Simulation summary

Formula; Symmetry; Case; Functional; Calculated E_g^dir [eV]
In2Al4P3As3; P3m1; -; DFT-PBEsol; 1.445
AgAcPH; P4/nmm; +3.6% [100]/[001] shear strain; DFT-r2SCAN; 0.397